{"formula": "Ga2InLuO6", "sg": "R3, no. 146", "case": "using the ScInGa2O6 cell parameters", "xc": "PBE", "mean distance to the closest neighbouring atom [Å]": 2.030, "average distance from the Lu site to its 6 nearest neighbors [Å]": 2.192}
{"formula": "Hf3ZrS8", "case": "two-dimensional crystal, using the ZrPb3S8 cell parameters", "xc": "PBE", "mean distance to the closest neighbouring atom [Å]": 2.590, "geometric thickness (center to center of the outermost atoms) [Å]": 2.755, "average distance from the Hf site to its 6 nearest neighbors [Å]": 2.592}
{"formula": "Al4TeSe2S", "sg": "P3m1, no. 156", "case": "strained +2.25% in shear between [1-100] and [11-20]", "xc": "PBE+D3(BJ)", "mean distance to the closest neighbouring atom [Å]": 2.465, "minimum distance from S to its nearest neighbors [Å]": 2.368, "maximum first-shell bond length around sulfur [Å]": 2.389}
{"formula": "InGaSb2", "sg": "P3m1", "case": "on the lattice of InAlSb2", "xc": "PBEsol", "mean distance to the closest neighbouring atom [Å]": 2.705, "average distance from the Ga site to its 4 nearest neighbors [Å]": 2.698}
{"formula": "AlPd5I2", "case": "two-dimensional crystal, uniaxial strain of +1.5% in the sheet plane, transverse to the shortest primitive vector", "xc": "PBEsol", "mean distance to the closest neighbouring atom [Å]": 2.664, "geometric thickness (center to center of the outermost atoms) [Å]": 7.103, "minimum distance from Pd to its nearest neighbors [Å]": 2.648, "maximum first-shell bond length around palladium [Å]": 2.860, "in-plane strain perpendicular to the loading direction [%]": -0.285}
{"formula": "ZrAsBr", "case": "two-dimensional crystal, uniaxial strain of +1.2% in the sheet plane, transverse to the shortest primitive vector", "xc": "LDA", "mean distance to the closest neighbouring atom [Å]": 2.656, "geometric thickness (center to center of the outermost atoms) [Å]": 3.205, "minimum distance from Zr to its nearest neighbors [Å]": 2.571, "maximum first-shell bond length around zirconium [Å]": 2.843, "in-plane strain perpendicular to the loading direction [%]": -0.239}
{"formula": "Pb5Ge3Si2", "sg": "Cm, no. 8", "case": "using the Sn5Ge3Si2 cell parameters", "xc": "PBE", "mean distance to the closest neighbouring atom [Å]": 2.577, "average distance from the Pb site to its 4 nearest neighbors [Å]": 2.714}
{"formula": "Al3GaIn2P6", "sg": "Cm, no. 8", "case": "+2% axial strain along [010] at fixed cross-section", "xc": "PBEsol", "mean distance to the closest neighbouring atom [Å]": 2.399, "minimum distance from Ga to its nearest neighbors [Å]": 2.344, "maximum first-shell bond length around gallium [Å]": 2.421}